Calculated properties

HSE06 on r2SCAN geometries predicts that yttrium oxide (Ia$\bar{3}$) (bixbyite-type, [110] tensile loading, all other stress components relaxed) (remark: on a coarse k-mesh that may miss the band edges) has an E$_{g}$ at σ$_{max}$(r2SCAN) of 4.91 eV.
RPBE on rescaled r2SCAN geometries gives an isolated [001] nanowire with a diameter of 0.59 nm, made of ditungsten nitride (I4$_{1}$/amd) (18 atoms per unit cell, composition W$_{12}$N$_{6}$) (remark: functionals differ widely on its moments) a calculated band gap of 0.03 eV.
r2SCAN meta-GGA gives cleavage fracture on (10$\bar{1}$1) planes in aluminum nitride (P6$_{3}$mc) (wurtzite, cleaved between planes 0.39 Å apart, Al-terminated on both faces) (remark: on a k-mesh that may miss the band edges) a calculated band-gap energy at an unrelaxed cleavage opening of 1.4 Å of 0.95 eV, a calculated band-gap energy at an unrelaxed cleavage opening of 1.9 Å of 0.00 eV, a calculated band-gap energy at an unrelaxed cleavage opening of 2.6 Å of 0.00 eV and a calculated band-gap energy at an unrelaxed cleavage opening of 3.6 Å of 0.00 eV.
HSE06 on r2SCAN geometries predicts that a periodically ordered alloy containing 1 Bi_As per 8 As lattice sites in gallium arsenide (F$\bar{4}$3m) (neutral Ga$_{8}$As$_{7}$Bi supercell, space group F$\bar{4}$3m, uniaxial tension along [111], all other stress components relaxed) (remark: on a coarse k-mesh that may miss the band edges) has an E$_{g}$ at the highest stress reached in r2SCAN (highest filled to lowest empty state, 0 if the impurity supplies carriers) of 0.00 eV.
r2SCAN meta-GGA predicts that cleavage on the (001) plane of TiO2 (P42/mnm) (rutile-type structure, cut between atomic planes 1.48 Å apart, with Ti and O outermost on both sides) (remark: on a k-mesh that may miss the band edges) has a calculated band-gap energy at an unrelaxed cleavage opening of 1.05 Å of 2.08 eV, a calculated band-gap energy at an unrelaxed cleavage opening of 1.4 Å of 1.94 eV, a calculated band-gap energy at an unrelaxed cleavage opening of 1.9 Å of 1.82 eV, a calculated band-gap energy at an unrelaxed cleavage opening of 2.6 Å of 1.74 eV and a calculated band-gap energy at an unrelaxed cleavage opening of 3.6 Å of 1.70 eV.
HSE06 on r2SCAN geometries predicts that germanium nitride (P6$_{3}$/m) (isostructural with β-Si$_{3}$N$_{4}$, [2$\bar{1}$$\bar{1}$0] tensile strain under uniaxial stress conditions) (remark: on a coarse k-mesh that may miss the band edges) has an E$_{g}$ at σ$_{max}$(r2SCAN) of 1.07 eV.